{"formula": "gas-phase reaction HfCp2Cl2 + Si(NH2)4 → Hf(NHSi(NH2)3)CpCl2 + CpH", "case": "second reactant: a molecular model of an amino group; surface modeled: silicon nitride", "xc": "transition-state theory with Eckart tunneling on r²SCAN-D4//ωB97X-D3(BJ)", "remark": "not checked against measurements; another of the model's groups binds in the highest saddle, which may lie too low", "log10 rate constant (cm3 molecule-1 s-1, 100 °C, high-P limit)": -23.9, "log10 rate constant (cm3 molecule-1 s-1, 200 °C, high-P limit)": -22.4, "log10 rate constant (cm3 molecule-1 s-1, 300 °C, high-P limit)": -21.3, "log10 rate constant (cm3 molecule-1 s-1, 400 °C, high-P limit)": -20.6}
{"formula": "RhCl(CO)2 + CH4 → RhH(CH3)Cl(CO)2 (gas phase, oxidative addition)", "xc": "transition-state theory with Eckart tunneling on PBE0-D3(BJ)//ωB97X-D3(BJ)", "remark": "the same calculation in ωB97M-V missed its lab check on rates; may be far slower at low pressure", "log10 rate constant (cm3 molecule-1 s-1, 100 °C, high-P limit)": -22.3, "log10 rate constant (cm3 molecule-1 s-1, 200 °C, high-P limit)": -20.3, "log10 rate constant (cm3 molecule-1 s-1, 300 °C, high-P limit)": -18.9, "log10 rate constant (cm3 molecule-1 s-1, 400 °C, high-P limit)": -18.0}
{"formula": "gas-phase reaction RuO4 + HOSiH2OSiH2OH → RuO3(OSiH2OSiH2OH)(OH)", "case": "path: proton relay through the neighboring OH; second reactant: a molecular model of a pair of neighbouring silanols; surface modeled: silica", "xc": "transition-state theory with Eckart tunneling on PW6B95-D3(BJ)//ωB97X-D3(BJ)", "remark": "not checked against measurements; the direct proton transfer may be lower", "log10 rate constant (cm3 molecule-1 s-1, 100 °C, high-P limit)": -34.1, "log10 rate constant (cm3 molecule-1 s-1, 200 °C, high-P limit)": -30.3, "log10 rate constant (cm3 molecule-1 s-1, 300 °C, high-P limit)": -27.8, "log10 rate constant (cm3 molecule-1 s-1, 400 °C, high-P limit)": -26.0}
{"formula": "gas-phase reaction Ru(tmm)(CO)2 + Si(OOH)(OSiH3)3 → RuH(OOSi(OSiH3)3)(tmm)(CO)2", "case": "second reactant: a molecular model of a hydroperoxide; surface modeled: silica; tmm: trimethylenemethane", "xc": "transition-state theory with Eckart tunneling on PW6B95-D3(BJ)//ωB97X-D3(BJ)", "remark": "not checked against measurements; the pair has a much lower bound form, so the molecule may stay on the site instead", "log10 rate constant (cm3 molecule-1 s-1, 100 °C, high-P limit)": -25.0, "log10 rate constant (cm3 molecule-1 s-1, 200 °C, high-P limit)": -23.4, "log10 rate constant (cm3 molecule-1 s-1, 300 °C, high-P limit)": -22.3, "log10 rate constant (cm3 molecule-1 s-1, 400 °C, high-P limit)": -21.5}
{"formula": "gas-phase abstraction Si(CH3)3(N(CH3)2) + CH3 → Si(CH3)3(N(CH2)(CH3)) + CH4", "xc": "transition-state theory with Eckart tunneling on PW6B95-D3(BJ)//ωB97X-D3(BJ)", "log10 rate constant (cm3 molecule-1 s-1, 100 °C, high-P limit)": -15.5, "log10 rate constant (cm3 molecule-1 s-1, 200 °C, high-P limit)": -15.0, "log10 rate constant (cm3 molecule-1 s-1, 300 °C, high-P limit)": -14.6, "log10 rate constant (cm3 molecule-1 s-1, 400 °C, high-P limit)": -14.3}
{"formula": "gas-phase reaction Si(CH3)3(OCH3) + Si(NH2)4 → Si(CH3)3(NH2) + Si(NH2)3(OCH3)", "case": "second reactant: a molecular model of an amino group; surface modeled: silicon nitride", "xc": "transition-state theory with Eckart tunneling on PW6B95-D3(BJ)//ωB97X-D3(BJ)", "remark": "not checked against measurements; part of the path wasn't followed, so the barrier may be higher", "log10 rate constant (cm3 molecule-1 s-1, 100 °C, high-P limit)": -28.1, "log10 rate constant (cm3 molecule-1 s-1, 200 °C, high-P limit)": -25.7, "log10 rate constant (cm3 molecule-1 s-1, 300 °C, high-P limit)": -24.1, "log10 rate constant (cm3 molecule-1 s-1, 400 °C, high-P limit)": -22.9}
{"formula": "the gas-phase reaction Mo(CO)5 + B(OH)(OSiH3)2 → MoH(OB(OSiH3)2)(CO)5", "case": "second reactant: a molecular model of boron's hydroxyl; surface modeled: silica", "xc": "transition-state theory with Eckart tunneling on PBE0-D3(BJ)//ωB97X-D3(BJ)", "remark": "not checked against measurements", "log10 rate constant (cm3 molecule-1 s-1, 100 °C, high-P limit)": -27.0, "log10 rate constant (cm3 molecule-1 s-1, 200 °C, high-P limit)": -24.6, "log10 rate constant (cm3 molecule-1 s-1, 300 °C, high-P limit)": -23.0, "log10 rate constant (cm3 molecule-1 s-1, 400 °C, high-P limit)": -21.8}
{"formula": "the gas-phase abstraction Ir(EtCp)(cod) + CH3 → Ir(cyclo[C(CHCH3)CHCHCHCH])(cod) + CH4", "case": "cod: 1,5-cyclooctadiene", "xc": "transition-state theory with Eckart tunneling on PW6B95-D3(BJ)//ωB97X-D3(BJ)", "remark": "not checked against measurements", "log10 rate constant (cm3 molecule-1 s-1, 100 °C, high-P limit)": -16.6, "log10 rate constant (cm3 molecule-1 s-1, 200 °C, high-P limit)": -16.0, "log10 rate constant (cm3 molecule-1 s-1, 300 °C, high-P limit)": -15.6, "log10 rate constant (cm3 molecule-1 s-1, 400 °C, high-P limit)": -15.2}